non-crystalline HfO₂ carrying 6.7 OH per nm² of surface, surface Hf atom (bonded to 7 O; 2.6 Å below the adsorbate-free surface's top heavy atom) beside intact adsorbed Ta(NMe2)5, coverage 0.84 per nm² / PBEsol ΔSCF on r²SCAN+rVV10 geometries (remark: its lab check passed, but had no case like this; one small patch, and a learned potential made the glass; a bond of the surface opens; less sure for a transition metal in a compound) / binding energy offset of the hafnium 4f7/2 photoemission peak from the substrate's own peak 0.46 eV
bare (010) surface of NiSi (space group Pnma, b < a and b < c), Hf atom (bonded to 4 N, and to Si and Ni of the surface) of intact adsorbed Hf(NMe2)4, coverage 0.44 per nm² / RPBE ΔSCF on r²SCAN+rVV10 geometries (remark: not checked against measurements; the thin slab distorts; the surface is metastable, as it has a lower form; partly dissociated, with a bond stretched by over 18%; less sure for a transition metal in a compound) / ΔBE(Hf 4f7/2) + Φ(adsorbate-free surface), relative to Hf coordinated to 4 N in gaseous Hf(NMe2)4 0.27 eV